formula & symmetry & functional & result \\
\hline
SnMnK2F6 & R-3 & r²SCAN+U & electron effective mass for density of states calculations 1.3 mₑ; effective DOS Nc (T = 300 K) 3.9e+19 cm⁻³; splitting between the lowest CB and the next like-spin CB 0.44 eV; mh* 2.5 mₑ; effective hole mass for density of states calculations 4.8 mₑ; effective valence band density of states (300 K) 2.7e+20 cm⁻³ \\
C15H18N4O2 & P-1 & r²SCAN+rVV10 & electron effective mass for density of states calculations 7.3 mₑ; effective DOS Nc (T = 300 K) 4.9e+20 cm⁻³; spacing of the two lowest CBs 0.04 eV; effective hole mass for density of states calculations 12 mₑ; effective valence band density of states (300 K) 1.1e+21 cm⁻³; splitting of the top two valence bands 0.10 eV \\
Ho4O7BCl & P2_1/c & r2SCAN & electron effective mass for density of states calculations 7.6 mₑ; effective DOS Nc (T = 300 K) 5.3e+20 cm⁻³; spacing of the two lowest CBs 0.00 eV; mh* 7.3 mₑ; effective hole mass for density of states calculations 6.1 mₑ; effective valence band density of states (300 K) 3.7e+20 cm⁻³ \\
Fr2SeCl4 & I4/mmm & r²SCAN+rVV10 & electron effective mass for density of states calculations 4.8 mₑ; effective DOS Nc (T = 300 K) 2.6e+20 cm⁻³; spacing of the two lowest CBs 0.47 eV; mh* 40 mₑ; effective hole mass for density of states calculations 23 mₑ; effective valence band density of states (300 K) 2.7e+21 cm⁻³ \\
RbLiThS3 & Cmcm & r²SCAN+rVV10 & electron effective mass for density of states calculations 1.4 mₑ; effective DOS Nc (T = 300 K) 4.1e+19 cm⁻³; spacing of the two lowest CBs 0.19 eV; mh* 2.0 mₑ; effective hole mass for density of states calculations 4.6 mₑ; effective valence band density of states (300 K) 2.5e+20 cm⁻³ \\
Cs2AgCmI6 & Fm-3m & r²SCAN+rVV10 & electron effective mass for density of states calculations 20 mₑ; effective DOS Nc (T = 300 K) 2.2e+21 cm⁻³; splitting between the lowest CB and the next like-spin CB 0.05 eV; mh* 0.55 mₑ; effective hole mass for density of states calculations 1.7 mₑ; effective valence band density of states (300 K) 5.3e+19 cm⁻³ \\
C12H18Fe3N4O18 & P-1 & r²SCAN+U+rVV10 & electron effective mass for density of states calculations 4.3 mₑ; effective DOS Nc (T = 300 K) 2.2e+20 cm⁻³; splitting between the lowest CB and the next like-spin CB 0.16 eV; ΔE from CBM to opposite-spin CBM 0.01 eV; mh* 6.8 mₑ; effective hole mass for density of states calculations 11 mₑ \\
ZrMnCl6 & R-3 & r²SCAN+U+rVV10 & electron effective mass for density of states calculations 9.1 mₑ; effective DOS Nc (T = 300 K) 6.9e+20 cm⁻³; splitting between the lowest CB and the next like-spin CB 0.02 eV; mh* 5.0 mₑ; effective hole mass for density of states calculations 8.3 mₑ; effective valence band density of states (300 K) 6e+20 cm⁻³ \\